DFT results

Al2PuCmO6 (Cm) was studied in r²SCAN, where its site moments (Pu) equals -4.46 μB and its site moments (Cm) equals 6.45 μB.